First-principles data

Hf2ZrCo3Ni3Ga3 (space group Imm2) was studied in PBEsol, where its atomic volume equals 13.4 Å³/atom.

ordered BaZr0.5Ti0.5S3 (space group Fm-3m) was studied in r²SCAN+rVV10, where its formation energy per atom equals -2.08 eV atom⁻¹.

Ti3Mn2Fe (space group P4/mmm) (+3% biaxial strain in the (001) plane, other dimensions held) was studied in PBEsol+SOC, where its DOS near EF (about ±0.2 eV) equals 0.824 states/eV per atom, its maximum spin magnetic moment on a single atom equals 0.917 μ_B and its maximum absolute m_orb over all atomic sites equals 0.012 μ_B.

ZnZrN2 (space group I-42d) was studied in r2SCAN, where its atomic volume equals 13.7 Å³/atom.

ordered Hf0.25Zr0.75C (space group I4/mmm) was studied in PET-OMAD-S (machine-learned potential), where its atomic volume equals 12.6 Å³/atom.

Within r2SCAN, Ac2YTl3Te6 (space group C2/m) is found to have an atomic volume of 38.8 Å³/atom.

Within HSE06+BSE, Rb2AsOF5 (space group I4mm) (+1% biaxial strain in the (110) plane) is found to have a binding energy of the lowest zero-momentum exciton of 2.943 eV.

SrNb2Se6 (space group C2/m) was studied in SevenNet-0 (machine-learned potential), where its formation energy per atom equals -0.90 eV atom⁻¹.